Relaxed structures from a DFT study of an Al vacancy near the interface of pseudomorphic Al0.25Ga0.75N on GaN(0001)

They can include metastable forms and reference structures, such as a clean host or a free molecule. Learned potentials proposed many of the starting structures, and made any amorphous part.

A periodic cell (Al19Ga140N160, charge +3), relaxed in r2SCAN:
319
Lattice="12.7344 0 0 0 11.0283 0 0 0 25.7721" pbc="T T T"
N 6.364 1.888 0.606
N 3.18 1.856 0.662
N 9.549 1.856 0.662
N 12.732 1.855 0.708
N 1.589 4.611 0.706
N 4.788 4.612 0.66
N 7.941 4.612 0.659
N 11.14 4.611 0.706
N 3.181 7.375 0.714
N 6.365 7.381 0.676
N 9.548 7.375 0.714
N 12.732 7.369 0.665
N 1.591 10.126 0.708
N 4.773 10.134 0.715
N 7.957 10.134 0.715
N 11.138 10.126 0.708
Ga 4.776 0.956 1.329
Ga 7.953 0.956 1.329
Ga 3.186 3.693 1.339
Ga 6.364 3.7 1.343
Ga 9.543 3.694 1.338
Ga 4.779 6.455 1.345
Ga 7.95 6.455 1.345
Ga 1.592 0.936 1.356
Ga 11.137 0.936 1.356
Ga 12.732 3.692 1.363
Ga 1.581 6.454 1.354
Ga 11.148 6.454 1.353
Ga 3.176 9.21 1.371
Ga 6.364 9.206 1.368
Ga 9.553 9.21 1.371
Ga 12.732 9.198 1.353
N 1.592 0.935 3.294
N 4.779 0.941 3.271
N 7.949 0.941 3.271
N 11.136 0.935 3.294
N 3.186 3.691 3.28
N 6.364 3.69 3.278
N 9.543 3.692 3.28
N 12.731 3.69 3.3
N 1.588 6.449 3.294
N 4.775 6.445 3.285
N 7.954 6.445 3.285
N 11.141 6.449 3.294
N 3.183 9.207 3.304
N 6.364 9.204 3.3
N 9.546 9.207 3.304
N 12.732 9.203 3.295
Ga 3.185 1.855 3.937
Ga 6.364 1.855 3.941
Ga 9.544 1.855 3.937
Ga 12.732 1.852 3.944
Ga 1.591 4.609 3.94
Ga 4.773 4.609 3.939
Ga 7.955 4.609 3.939
Ga 11.137 4.609 3.94
Ga 3.182 7.364 3.942
Ga 6.364 7.363 3.943
Ga 9.547 7.364 3.942
Ga 12.732 7.366 3.947
Ga 1.587 10.124 3.946
Ga 4.774 10.13 3.941
Ga 7.955 10.13 3.941
Ga 11.141 10.124 3.946
N 3.184 1.848 5.884
N 6.365 1.849 5.885
N 9.546 1.848 5.884
N 12.732 1.847 5.89
N 1.591 4.603 5.887
N 4.774 4.603 5.885
N 7.955 4.603 5.885
N 11.138 4.603 5.887
N 3.183 7.361 5.888
N 6.365 7.362 5.889
N 9.546 7.361 5.888
N 12.732 7.361 5.892
N 1.589 10.119 5.892
N 4.773 10.123 5.887
N 7.956 10.123 5.887
N 11.14 10.119 5.892
Ga 1.59 0.928 6.53
Ga 4.773 0.93 6.532
Ga 7.956 0.93 6.532
Ga 11.139 0.928 6.53
Ga 3.182 3.685 6.53
Ga 6.364 3.685 6.533
Ga 9.547 3.685 6.53
Ga 12.732 3.685 6.529
Ga 1.59 6.441 6.53
Ga 4.773 6.441 6.53
Ga 7.956 6.441 6.53
Ga 11.139 6.441 6.53
Ga 3.182 9.2 6.53
Ga 6.364 9.201 6.529
Ga 9.547 9.2 6.53
Ga 12.732 9.199 6.533
N 1.59 0.924 8.483
N 4.774 0.923 8.485
N 7.955 0.924 8.485
N 11.139 0.924 8.483
N 3.182 3.68 8.483
N 6.364 3.679 8.487
N 9.547 3.68 8.483
N 12.732 3.68 8.484
N 1.589 6.436 8.482
N 4.773 6.435 8.483
N 7.956 6.435 8.483
N 11.139 6.436 8.482
N 3.182 9.194 8.486
N 6.364 9.195 8.483
N 9.547 9.194 8.486
N 12.732 9.194 8.485
Ga 3.181 1.841 9.117
Ga 6.364 1.84 9.122
Ga 9.548 1.841 9.117
Ga 12.732 1.841 9.117
Ga 1.59 4.599 9.117
Ga 4.772 4.599 9.12
Ga 7.957 4.599 9.12
Ga 11.139 4.599 9.117
Ga 3.18 7.353 9.117
Ga 6.364 7.355 9.113
Ga 9.549 7.353 9.117
Ga 12.732 7.355 9.116
Ga 1.588 10.113 9.117
Ga 4.774 10.113 9.119
Ga 7.955 10.113 9.119
Ga 11.141 10.113 9.117
N 3.182 1.836 11.077
N 6.365 1.833 11.087
N 9.548 1.836 11.077
N 12.732 1.835 11.078
N 1.591 4.595 11.078
N 4.772 4.594 11.082
N 7.958 4.594 11.082
N 11.139 4.595 11.078
N 3.18 7.346 11.077
N 9.549 7.346 11.077
N 12.732 7.349 11.074
N 6.365 7.35 11.071
N 1.587 10.109 11.078
N 4.775 10.109 11.083
N 7.955 10.109 11.083
N 11.143 10.109 11.078
Ga 1.589 0.917 11.706
Ga 4.77 0.918 11.71
Ga 7.959 0.918 11.709
Ga 11.14 0.917 11.706
Ga 3.178 3.673 11.705
Ga 6.365 3.674 11.7
Ga 9.551 3.673 11.705
Ga 12.732 3.675 11.698
Ga 1.587 6.431 11.708
Ga 4.774 6.434 11.705
Ga 7.955 6.434 11.704
Ga 11.142 6.431 11.708
Ga 3.178 9.185 11.694
Ga 6.365 9.183 11.704
Ga 9.551 9.185 11.693
Ga 12.732 9.185 11.706
N 1.619 0.929 13.678
N 4.741 0.929 13.694
N 7.988 0.93 13.693
N 11.111 0.929 13.678
N 3.178 3.636 13.676
N 9.551 3.636 13.676
N 6.365 3.667 13.669
N 12.732 3.67 13.658
N 1.559 6.442 13.68
N 4.804 6.446 13.676
N 7.926 6.446 13.676
N 11.171 6.442 13.68
N 6.365 9.141 13.678
N 12.732 9.146 13.677
N 3.177 9.179 13.652
N 9.552 9.179 13.652
Al 3.172 1.837 14.262
Ga 6.365 1.829 14.272
Al 9.558 1.837 14.261
Ga 12.732 1.833 14.278
Ga 1.588 4.588 14.283
Ga 4.764 4.594 14.267
Ga 7.966 4.594 14.267
Ga 11.142 4.589 14.283
Ga 3.18 7.341 14.28
Al 6.365 7.338 14.271
Ga 9.55 7.341 14.279
Al 12.732 7.344 14.268
Ga 1.587 10.101 14.276
Ga 4.769 10.089 14.263
Ga 7.96 10.089 14.263
Ga 11.142 10.101 14.276
N 3.169 1.84 16.176
N 9.561 1.84 16.175
N 4.797 4.573 16.242
N 7.933 4.573 16.241
N 6.365 7.331 16.184
N 12.732 7.339 16.174
N 1.621 10.08 16.248
N 4.737 10.063 16.241
N 7.992 10.063 16.241
N 11.109 10.08 16.248
N 6.365 1.856 16.302
N 12.732 1.866 16.252
N 1.562 4.563 16.26
N 11.168 4.563 16.26
N 3.184 7.368 16.255
N 9.546 7.368 16.255
Ga 1.585 0.908 16.832
Ga 4.723 0.882 16.767
Ga 8.007 0.882 16.767
Ga 11.145 0.908 16.832
Ga 3.186 3.672 16.848
Al 6.365 3.703 16.775
Ga 9.544 3.672 16.848
Al 12.732 3.668 16.842
Ga 1.58 6.424 16.84
Ga 4.776 6.422 16.849
Ga 7.954 6.422 16.849
Ga 11.149 6.424 16.84
Al 3.171 9.166 16.831
Ga 6.365 9.162 16.823
Al 9.559 9.166 16.831
Ga 12.732 9.169 16.834
N 6.365 3.663 18.705
N 12.732 3.671 18.749
N 3.181 9.165 18.737
N 9.549 9.165 18.737
N 1.627 0.928 18.805
N 4.724 0.905 18.8
N 8.006 0.906 18.8
N 11.102 0.928 18.805
N 3.216 3.639 18.844
N 9.514 3.639 18.844
N 1.558 6.437 18.809
N 4.816 6.412 18.839
N 7.913 6.412 18.839
N 11.172 6.438 18.809
N 6.365 9.136 18.798
N 12.732 9.139 18.805
Ga 6.365 1.806 18.928
Al 3.174 1.835 19.384
Al 9.556 1.835 19.383
Ga 12.732 1.836 19.384
Ga 1.592 4.586 19.407
Ga 4.83 4.56 19.44
Ga 7.9 4.56 19.44
Ga 11.138 4.586 19.407
Ga 3.181 7.327 19.4
Al 6.365 7.341 19.408
Ga 9.549 7.328 19.4
Al 12.732 7.338 19.402
Ga 1.591 10.09 19.392
Ga 4.764 10.065 19.373
Ga 7.966 10.065 19.373
Ga 11.138 10.09 19.392
N 3.185 1.847 21.28
N 9.544 1.847 21.28
N 12.732 7.331 21.297
N 6.365 7.396 21.297
N 4.737 10.064 21.346
N 7.992 10.065 21.345
N 12.732 1.881 21.35
N 1.611 4.555 21.375
N 11.119 4.556 21.374
N 3.205 7.341 21.366
N 9.525 7.342 21.366
N 1.629 10.08 21.36
N 11.101 10.08 21.36
N 5.076 4.534 21.493
N 7.655 4.534 21.492
Ga 1.546 0.908 21.974
Ga 11.183 0.908 21.974
Ga 3.244 3.653 22.007
Ga 9.486 3.654 22.007
Al 12.732 3.679 21.973
N 6.364 3.819 22.024
Ga 1.586 6.42 21.981
Ga 11.144 6.421 21.981
Ga 4.832 6.468 22.01
Ga 7.898 6.468 22.009
Al 3.154 9.133 21.972
Al 9.575 9.133 21.972
Ga 6.365 9.19 21.997
Ga 12.732 9.163 21.973
Ga 4.457 0.74 22.068
Ga 8.271 0.741 22.068
N 6.364 3.791 23.583
N 1.628 0.957 23.914
N 4.737 0.963 23.903
N 7.992 0.964 23.903
N 11.101 0.957 23.914
N 3.192 3.656 23.927
N 9.537 3.656 23.927
N 12.732 3.691 23.856
N 1.556 6.469 23.926
N 4.809 6.505 23.938
N 7.92 6.505 23.938
N 11.173 6.47 23.926
N 3.185 9.214 23.854
N 6.364 9.18 23.93
N 9.544 9.214 23.854
N 12.732 9.165 23.921
Ga 6.365 1.907 24.427
Ga 12.732 1.864 24.547
Ga 1.576 4.615 24.544
Ga 11.153 4.616 24.544
Ga 4.762 4.654 24.495
Ga 7.968 4.654 24.495
Ga 1.588 10.12 24.545
Ga 11.141 10.12 24.545
Al 3.159 1.873 24.568
Al 9.57 1.873 24.568
Ga 3.167 7.382 24.555
Al 6.365 7.385 24.576
Ga 9.562 7.382 24.554
Al 12.732 7.367 24.551
Ga 4.77 10.097 24.571
Ga 7.959 10.097 24.571

A periodic cell (Al19Ga140N160, charge +2, net moment 1 μB), relaxed in r2SCAN:
319
Lattice="12.7344 0 0 0 11.0283 0 0 0 25.7721" pbc="T T T"
N 3.205 1.835 0.639
N 4.825 4.567 0.62
N 6.378 7.337 0.641
N 0.021 1.829 0.704
N 6.394 1.84 0.656
N 9.576 1.819 0.671
N 1.619 4.583 0.682
N 7.97 4.568 0.657
N 11.167 4.583 0.709
N 0.017 7.341 0.656
N 3.207 7.339 0.68
N 9.563 7.336 0.705
N 1.612 10.099 0.699
N 4.792 10.102 0.699
N 7.975 10.09 0.708
N 11.155 10.092 0.707
Ga 1.619 0.912 1.337
Ga 4.788 0.917 1.323
Ga 7.987 0.906 1.337
Ga 11.165 0.903 1.35
Ga 3.21 3.66 1.316
Ga 6.392 3.66 1.338
Ga 9.575 3.653 1.337
Ga 1.605 6.426 1.33
Ga 4.799 6.418 1.316
Ga 7.964 6.42 1.326
Ga 11.167 6.426 1.345
Ga 0.019 9.173 1.341
Ga 3.2 9.178 1.345
Ga 6.379 9.169 1.34
Ga 0.027 3.664 1.351
Ga 9.568 9.174 1.359
N 1.611 0.913 3.283
N 4.791 0.914 3.27
N 7.97 0.911 3.28
N 11.156 0.91 3.293
N 0.017 3.668 3.292
N 3.205 3.67 3.263
N 6.38 3.666 3.274
N 9.561 3.666 3.28
N 1.604 6.426 3.277
N 4.789 6.416 3.263
N 7.967 6.419 3.272
N 11.156 6.426 3.289
N 0.014 9.18 3.288
N 3.198 9.179 3.287
N 6.378 9.175 3.283
N 9.562 9.18 3.298
Ga 0.016 1.829 3.935
Ga 3.2 1.833 3.928
Ga 6.38 1.829 3.931
Ga 9.563 1.829 3.935
Ga 1.61 4.589 3.927
Ga 4.789 4.586 3.929
Ga 7.972 4.586 3.932
Ga 11.156 4.587 3.932
Ga 0.014 7.344 3.937
Ga 3.197 7.34 3.925
Ga 6.377 7.338 3.929
Ga 9.56 7.34 3.933
Ga 1.605 10.101 3.932
Ga 4.788 10.102 3.927
Ga 7.968 10.099 3.934
Ga 11.156 10.099 3.939
N 0.008 1.832 5.884
N 3.192 1.835 5.877
N 6.374 1.834 5.879
N 9.556 1.833 5.883
N 1.602 4.59 5.877
N 4.784 4.589 5.877
N 7.964 4.589 5.88
N 11.149 4.589 5.882
N 0.007 7.346 5.885
N 3.192 7.346 5.876
N 6.372 7.345 5.878
N 9.555 7.345 5.882
N 1.599 10.104 5.882
N 4.782 10.106 5.877
N 7.964 10.104 5.882
N 11.149 10.103 5.887
Ga 1.599 0.914 6.524
Ga 4.782 0.914 6.524
Ga 7.964 0.914 6.527
Ga 11.149 0.914 6.527
Ga 0.007 3.672 6.525
Ga 3.191 3.672 6.524
Ga 6.373 3.671 6.527
Ga 9.556 3.671 6.526
Ga 1.6 6.428 6.524
Ga 4.781 6.427 6.525
Ga 7.963 6.427 6.526
Ga 11.147 6.428 6.525
Ga 0.007 9.185 6.527
Ga 3.191 9.185 6.523
Ga 6.372 9.185 6.523
Ga 9.555 9.184 6.527
N 1.593 0.918 8.478
N 4.776 0.918 8.477
N 7.958 0.917 8.48
N 11.142 0.918 8.48
N 0 3.675 8.48
N 3.184 3.675 8.477
N 6.367 3.674 8.482
N 9.549 3.675 8.479
N 1.592 6.432 8.477
N 4.775 6.431 8.478
N 7.957 6.431 8.479
N 11.141 6.431 8.479
N 0 9.189 8.48
N 3.185 9.189 8.479
N 6.367 9.188 8.477
N 9.549 9.188 8.483
Ga 0 1.836 9.117
Ga 3.184 1.837 9.115
Ga 6.367 1.836 9.12
Ga 9.549 1.837 9.118
Ga 1.592 4.595 9.117
Ga 4.774 4.595 9.119
Ga 7.959 4.595 9.12
Ga 11.14 4.594 9.118
Ga 9.549 7.349 9.119
Ga -0.001 7.351 9.114
Ga 3.183 7.35 9.117
Ga 6.366 7.351 9.117
Ga 1.591 10.109 9.117
Ga 4.777 10.109 9.118
Ga 7.956 10.108 9.12
Ga 11.142 10.109 9.118
N 3.179 1.84 11.072
N 6.361 1.839 11.079
N 9.543 1.841 11.075
N 12.727 1.837 11.077
N 1.587 4.599 11.076
N 4.766 4.6 11.079
N 7.953 4.599 11.079
N 11.131 4.598 11.078
N 3.177 7.353 11.076
N 6.361 7.356 11.074
N 9.542 7.352 11.079
N 12.726 7.354 11.071
N 1.584 10.114 11.076
N 4.773 10.114 11.078
N 7.949 10.114 11.08
N 11.136 10.113 11.078
Ga 1.587 0.924 11.711
Ga 4.768 0.924 11.714
Ga 7.953 0.923 11.716
Ga 11.133 0.923 11.713
Ga 3.175 3.677 11.71
Ga 6.359 3.679 11.703
Ga 9.541 3.676 11.715
Ga 12.725 3.679 11.699
Ga 1.582 6.438 11.709
Ga 4.77 6.439 11.711
Ga 7.949 6.436 11.715
Ga 11.135 6.436 11.712
Ga 3.177 9.195 11.7
Ga 6.36 9.191 11.716
Ga 9.542 9.192 11.704
Ga 12.727 9.192 11.709
N 1.613 0.946 13.678
N 4.735 0.946 13.684
N 7.975 0.944 13.688
N 11.096 0.943 13.682
N 3.168 3.646 13.678
N 9.532 3.645 13.685
N 6.352 3.683 13.66
N 12.716 3.683 13.654
N 1.547 6.459 13.676
N 4.793 6.46 13.68
N 7.912 6.453 13.686
N 11.156 6.456 13.68
N 3.174 9.201 13.655
N 6.355 9.16 13.687
N 9.534 9.194 13.66
N 12.721 9.162 13.675
Al 3.173 1.845 14.277
Ga 6.355 1.848 14.294
Al 9.536 1.844 14.283
Ga 12.721 1.844 14.282
Ga 1.574 4.603 14.28
Ga 4.758 4.604 14.279
Ga 7.941 4.599 14.293
Ga 11.124 4.6 14.287
Ga 3.168 7.363 14.281
Al 6.354 7.358 14.281
Ga 9.533 7.356 14.291
Al 12.717 7.36 14.269
Ga 1.578 10.117 14.282
Ga 4.764 10.12 14.29
Ga 7.946 10.117 14.294
Ga 11.128 10.113 14.285
N 3.176 1.85 16.186
N 9.531 1.846 16.192
N 12.719 1.88 16.248
N 1.535 4.588 16.247
N 4.777 4.594 16.247
N 3.163 7.406 16.249
N 6.351 7.357 16.192
N 12.709 7.362 16.17
N 1.607 10.104 16.247
N 6.353 1.897 16.273
N 7.896 4.578 16.272
N 11.142 4.582 16.258
N 9.521 7.39 16.264
N 4.734 10.112 16.262
N 7.972 10.106 16.267
N 11.091 10.095 16.252
Ga 1.583 0.933 16.84
Ga 11.125 0.924 16.84
Ga 3.158 3.688 16.834
Al 6.321 3.7 16.847
Al 12.708 3.683 16.834
Ga 4.752 6.449 16.837
Ga 11.127 6.444 16.842
Ga 1.562 6.451 16.831
Al 3.168 9.21 16.837
Ga 6.351 9.192 16.849
Al 9.532 9.194 16.847
Ga 12.719 9.193 16.838
Ga 4.763 0.94 16.857
Ga 7.944 0.936 16.858
Ga 9.523 3.676 16.856
Ga 7.932 6.432 16.86
N 12.695 3.683 18.733
N 3.177 9.227 18.737
N 11.098 0.938 18.806
N 1.623 0.959 18.808
N 9.497 3.642 18.848
N 3.143 3.663 18.808
N 6.272 3.726 18.781
N 1.53 6.474 18.794
N 4.768 6.476 18.811
N 11.147 6.457 18.81
N 6.351 9.152 18.821
N 9.526 9.185 18.751
N 12.723 9.165 18.803
N 4.762 0.977 18.854
N 7.96 0.963 18.852
N 7.893 6.415 18.858
Al 9.551 1.831 19.412
Al 3.176 1.865 19.398
Ga 6.367 1.923 19.415
Ga 12.724 1.851 19.396
Ga 7.878 4.55 19.416
Ga 1.536 4.618 19.384
Ga 11.117 4.601 19.4
Al 6.337 7.35 19.403
Ga 9.522 7.346 19.41
Ga 3.141 7.397 19.386
Al 12.707 7.367 19.396
Ga 1.582 10.127 19.4
Ga 4.766 10.13 19.406
Ga 7.944 10.108 19.405
Ga 11.124 10.103 19.401
Ga 4.682 4.649 19.464
N 9.595 1.8 21.302
N 3.226 1.916 21.29
N 1.522 4.608 21.343
N 6.314 7.301 21.296
N 3.15 7.435 21.345
N 12.7 7.361 21.288
N 0.012 1.879 21.358
N 11.144 4.569 21.366
N 9.483 7.321 21.377
N 1.63 10.122 21.362
N 7.973 10.082 21.37
N 11.097 10.06 21.363
N 4.771 10.167 21.374
N 6.516 2.145 21.518
N 7.756 4.309 21.518
Ga 3.205 3.784 21.886
Ga 4.69 6.373 21.889
Ga 8.068 0.882 22.009
Ga 11.184 0.883 21.976
Ga 1.617 0.954 21.965
Ga 4.761 1.002 22.007
Ga 9.617 3.583 22.009
Al 12.733 3.675 21.965
Ga 7.869 6.408 22.01
Ga 11.132 6.43 21.976
Ga 1.556 6.465 21.952
Ga 0.006 9.187 21.967
Al 3.189 9.23 21.964
Ga 6.347 9.172 21.976
Al 9.54 9.153 21.971
N 6.757 3.444 22.123
N 6.535 3.573 23.532
N 3.224 3.638 23.85
N 3.204 9.188 23.85
N 1.658 0.941 23.913
N 4.77 0.938 23.925
N 8.048 0.897 23.934
N 11.142 0.917 23.924
N 9.605 3.599 23.935
N 0.028 3.665 23.852
N 4.824 6.422 23.852
N 7.93 6.425 23.928
N 11.191 6.439 23.923
N 1.567 6.451 23.904
N 0.02 9.143 23.918
N 6.377 9.127 23.919
N 9.566 9.163 23.856
Ga 0.028 1.832 24.535
Al 3.204 1.841 24.524
Ga 6.418 1.764 24.499
Ga 1.607 4.596 24.51
Ga 4.765 4.602 24.453
Ga 8.044 4.583 24.5
Ga 11.195 4.587 24.546
Al 0.014 7.349 24.538
Al 6.369 7.331 24.528
Ga 9.575 7.342 24.54
Ga 3.186 7.352 24.509
Ga 1.611 10.104 24.529
Ga 4.784 10.087 24.535
Ga 7.985 10.058 24.546
Ga 11.159 10.085 24.537
Al 9.6 1.804 24.567

A periodic cell (Al19Ga140N160, charge +1, net moment 2 μB), relaxed in r2SCAN:
319
Lattice="12.7344 0 0 0 11.0283 0 0 0 25.7721" pbc="T T T"
N 6.335 1.874 0.641
N 9.524 1.857 0.635
N 7.9 4.596 0.636
N 3.153 1.845 0.674
N 12.706 1.849 0.709
N 1.551 4.606 0.723
N 4.737 4.609 0.709
N 11.102 4.602 0.687
N 3.154 7.368 0.727
N 6.349 7.364 0.657
N 9.52 7.36 0.69
N 12.707 7.362 0.666
N 1.568 10.117 0.714
N 4.753 10.118 0.707
N 7.937 10.126 0.699
N 11.116 10.12 0.705
Ga 1.565 0.928 1.348
Ga 4.748 0.936 1.325
Ga 7.934 0.946 1.308
Ga 11.106 0.934 1.331
Ga 3.142 3.675 1.349
Ga 6.329 3.687 1.338
Ga 9.508 3.682 1.313
Ga 7.927 6.44 1.321
Ga 11.118 6.444 1.33
Ga 4.757 6.458 1.345
Ga 6.349 9.198 1.338
Ga 9.526 9.2 1.342
Ga 12.708 9.194 1.342
Ga 12.692 3.684 1.351
Ga 1.555 6.449 1.353
Ga 3.159 9.207 1.361
N 1.571 0.928 3.296
N 4.759 0.931 3.278
N 7.935 0.934 3.265
N 11.115 0.93 3.284
N 3.16 3.683 3.295
N 6.344 3.685 3.281
N 9.521 3.686 3.267
N 12.707 3.684 3.297
N 1.569 6.443 3.3
N 4.759 6.443 3.291
N 7.937 6.435 3.273
N 11.122 6.441 3.282
N 3.165 9.201 3.305
N 6.35 9.196 3.287
N 9.53 9.197 3.289
N 12.714 9.197 3.293
Ga 3.166 1.844 3.936
Ga 6.348 1.846 3.928
Ga 9.526 1.849 3.924
Ga 12.71 1.845 3.934
Ga 1.567 4.603 3.937
Ga 4.754 4.604 3.933
Ga 7.937 4.602 3.929
Ga 11.114 4.603 3.927
Ga 3.164 7.361 3.938
Ga 6.352 7.36 3.933
Ga 9.53 7.357 3.926
Ga 12.711 7.36 3.938
Ga 1.571 10.117 3.939
Ga 4.761 10.12 3.932
Ga 7.94 10.122 3.923
Ga 11.122 10.118 3.93
N 3.174 1.842 5.886
N 6.356 1.844 5.88
N 9.537 1.845 5.877
N 12.721 1.843 5.886
N 1.579 4.599 5.888
N 4.764 4.6 5.884
N 7.946 4.6 5.88
N 11.127 4.6 5.88
N 3.173 7.357 5.889
N 6.357 7.357 5.884
N 9.537 7.356 5.879
N 12.721 7.356 5.889
N 1.58 10.114 5.89
N 4.766 10.116 5.884
N 7.947 10.118 5.877
N 11.13 10.115 5.883
Ga 1.58 0.924 6.527
Ga 4.766 0.924 6.527
Ga 7.948 0.925 6.523
Ga 11.129 0.924 6.523
Ga 3.172 3.681 6.527
Ga 6.356 3.681 6.527
Ga 9.537 3.681 6.524
Ga 12.72 3.681 6.526
Ga 1.581 6.438 6.528
Ga 4.766 6.438 6.527
Ga 7.948 6.437 6.525
Ga 11.129 6.437 6.525
Ga 3.174 9.196 6.528
Ga 6.358 9.197 6.524
Ga 9.538 9.195 6.522
Ga 12.722 9.195 6.527
N 1.589 0.922 8.481
N 4.773 0.921 8.481
N 7.955 0.921 8.477
N 11.138 0.922 8.478
N 3.182 3.678 8.481
N 6.364 3.678 8.482
N 9.547 3.678 8.478
N 12.731 3.679 8.482
N 1.59 6.435 8.482
N 4.773 6.434 8.48
N 7.956 6.434 8.479
N 11.139 6.434 8.479
N 3.182 9.192 8.484
N 6.364 9.192 8.479
N 9.546 9.191 8.479
N 12.731 9.192 8.481
Ga 3.182 1.84 9.119
Ga 6.365 1.838 9.121
Ga 9.548 1.84 9.116
Ga 12.732 1.839 9.118
Ga 1.591 4.597 9.12
Ga 4.773 4.597 9.121
Ga 7.957 4.597 9.12
Ga 11.139 4.597 9.119
Ga 3.183 7.352 9.121
Ga 6.365 7.353 9.118
Ga 9.548 7.352 9.118
Ga 12.732 7.353 9.117
Ga 1.589 10.112 9.12
Ga 4.775 10.112 9.121
Ga 7.955 10.112 9.119
Ga 11.141 10.112 9.117
N 0.007 1.834 11.076
N 3.192 1.837 11.074
N 6.373 1.835 11.078
N 9.556 1.837 11.071
N 1.603 4.594 11.078
N 4.781 4.595 11.079
N 7.967 4.595 11.078
N 11.147 4.594 11.077
N 0.008 7.35 11.072
N 3.192 7.346 11.079
N 6.373 7.349 11.073
N 9.556 7.347 11.076
N 1.597 10.109 11.077
N 4.784 10.109 11.08
N 7.961 10.109 11.077
N 11.151 10.109 11.074
Ga 1.602 0.918 11.715
Ga 4.781 0.918 11.719
Ga 7.966 0.919 11.716
Ga 11.148 0.918 11.711
Ga 0.009 3.675 11.704
Ga 3.193 3.673 11.719
Ga 6.374 3.674 11.707
Ga 9.558 3.673 11.714
Ga 1.599 6.431 11.717
Ga 4.785 6.43 11.72
Ga 7.963 6.432 11.716
Ga 11.151 6.432 11.713
Ga 0.007 9.187 11.712
Ga 3.191 9.187 11.705
Ga 6.373 9.184 11.716
Ga 9.557 9.188 11.7
N 1.64 0.933 13.678
N 4.76 0.933 13.685
N 8.002 0.933 13.68
N 11.127 0.933 13.673
N 3.205 3.637 13.684
N 9.566 3.638 13.677
N 0.02 3.673 13.656
N 6.383 3.672 13.659
N 1.58 6.444 13.682
N 4.823 6.44 13.687
N 7.941 6.445 13.682
N 11.189 6.447 13.676
N 6.38 9.144 13.68
N 0.016 9.15 13.674
N 3.199 9.181 13.657
N 9.565 9.185 13.65
Ga 0.017 1.833 14.287
Al 3.199 1.836 14.284
Ga 6.382 1.838 14.301
Al 9.567 1.835 14.274
Ga 1.614 4.589 14.297
Ga 4.797 4.586 14.307
Ga 7.974 4.589 14.293
Ga 11.161 4.59 14.287
Al 0.019 7.348 14.275
Ga 3.204 7.343 14.299
Al 6.381 7.343 14.289
Ga 9.566 7.347 14.287
Ga 1.608 10.104 14.289
Ga 4.79 10.102 14.291
Ga 7.972 10.102 14.285
Ga 11.158 10.105 14.283
N 3.204 1.839 16.184
N 9.574 1.836 16.171
N 0.023 1.866 16.248
N 11.202 4.571 16.25
N 0.028 7.346 16.172
N 6.385 7.334 16.194
N 9.572 7.379 16.25
N 1.647 10.083 16.25
N 8.007 10.079 16.243
N 11.133 10.086 16.243
N 6.389 1.875 16.27
N 1.598 4.567 16.264
N 4.845 4.561 16.28
N 7.953 4.57 16.259
N 3.216 7.37 16.265
N 4.765 10.08 16.251
Ga 1.619 0.914 16.849
Ga 4.786 0.911 16.846
Ga 7.991 0.91 16.837
Ga 11.159 0.917 16.842
Al 0.031 3.667 16.843
Ga 9.577 3.667 16.845
Ga 11.176 6.432 16.84
Ga 0.02 9.178 16.844
Al 3.205 9.177 16.849
Al 9.572 9.185 16.836
Ga 3.221 3.663 16.877
Al 6.411 3.672 16.884
Ga 1.61 6.428 16.855
Ga 4.806 6.413 16.88
Ga 7.981 6.424 16.856
Ga 6.387 9.173 16.851
N 0.044 3.669 18.738
N 3.204 9.165 18.744
N 9.576 9.188 18.728
N 1.648 0.93 18.81
N 4.755 0.922 18.8
N 8.026 0.921 18.788
N 11.132 0.937 18.804
N 9.593 3.639 18.81
N 6.452 3.675 18.822
N 1.586 6.441 18.817
N 7.962 6.442 18.826
N 11.21 6.451 18.798
N 0.02 9.149 18.805
N 6.387 9.132 18.815
N 3.248 3.637 18.866
N 4.84 6.401 18.868
Ga 0.022 1.837 19.405
Al 3.206 1.82 19.417
Ga 6.398 1.813 19.391
Al 9.57 1.833 19.391
Ga 1.622 4.585 19.418
Ga 11.196 4.595 19.394
Ga 3.209 7.337 19.423
Al 6.396 7.334 19.417
Al 0.029 7.351 19.405
Ga 9.594 7.365 19.395
Ga 1.618 10.095 19.405
Ga 4.788 10.089 19.409
Ga 7.989 10.095 19.401
Ga 11.158 10.107 19.402
Ga 4.869 4.541 19.487
Ga 8.043 4.606 19.508
N 6.361 1.564 21.279
N 3.179 1.818 21.309
N 9.537 1.882 21.282
N 6.408 7.302 21.308
N 0.026 7.356 21.297
N 0.005 1.876 21.364
N 1.58 4.567 21.381
N 11.203 4.587 21.351
N 3.211 7.346 21.386
N 9.594 7.4 21.352
N 4.739 10.027 21.367
N 1.633 10.076 21.366
N 8.017 10.063 21.359
N 11.115 10.108 21.364
N 4.915 4.5 21.622
Ga 9.506 3.753 21.882
Ga 8.026 6.383 21.905
Ga 1.584 0.902 21.975
Ga 4.732 0.864 21.973
Ga 8.001 0.903 21.963
Ga 11.131 0.947 21.963
Ga 3.134 3.607 22.032
Al 12.733 3.67 21.971
Ga 1.592 6.429 21.987
Ga 11.178 6.442 21.959
Ga 4.821 6.47 22.042
Ga 0 9.188 21.97
Al 3.178 9.162 21.977
Ga 6.393 9.171 21.966
Al 9.569 9.19 21.968
N 5.932 3.709 22.245
N 6.156 3.763 23.649
N 1.594 0.944 23.929
N 4.694 0.938 23.918
N 7.962 0.964 23.909
N 11.075 0.956 23.915
N 9.479 3.66 23.854
N 12.689 3.681 23.861
N 1.533 6.46 23.939
N 7.901 6.458 23.867
N 11.159 6.462 23.915
N 3.156 9.202 23.867
N 6.354 9.161 23.919
N 9.532 9.202 23.858
N 12.712 9.16 23.926
N 3.115 3.635 23.963
N 4.774 6.5 23.97
Ga 6.315 1.837 24.455
Ga 12.703 1.849 24.534
Al 9.518 1.86 24.51
Ga 7.915 4.626 24.457
Ga 11.101 4.606 24.508
Al 6.354 7.372 24.539
Ga 9.537 7.367 24.514
Al 12.709 7.365 24.544
Ga 1.568 10.116 24.539
Ga 4.75 10.103 24.534
Ga 7.945 10.12 24.526
Ga 11.118 10.122 24.529
Al 3.142 1.833 24.56
Ga 1.522 4.606 24.554
Ga 4.646 4.662 24.561
Ga 3.138 7.389 24.558
